Crystal, System, Method, Remark, Result
cyclo-CH(O)CHCHCHCHCH_ads at the Ru(10-11) surface, -, rev-vdW-DF2, this method missed its lab check, "energy of formation from H2O(g), CH4(g) and H2(g) 4.13 eV"
surface-bound Rh(CF3C(O)CC(CF3)O)(CO)2 on rhodium (111), -, RPBE//rev-vdW-DF2, the same calculation in rev-vdW-DF2 missed its lab check, "E_form (ref. Rh(s), CH4(g), H2O(g), HF(g), H2(g)) 15.76 eV"
HCO adsorbed on F-precovered Mo(110) with 10.7 F atoms per nm², A = 1.12 nm², rev-vdW-DF2, "this method missed its lab check on clean surfaces; the layer rearranges into a higher form than its reference, and a lower one may exist; the layer has a lower arrangement that the search missed", "energy of formation from CH4(g), H2O(g) and H2(g) 0.36 eV; change in adsorption energy relative to the clean surface (positive = weaker binding) 0.17 eV"
P2 adspecies on the Si termination of TaSi2(10-12), -, optB88-vdW//rev-vdW-DF2, the same calculation in rev-vdW-DF2 missed its lab check; the surface itself rearranges, ΔE_form (ref. PH3(g) and H2(g)) -2.63 eV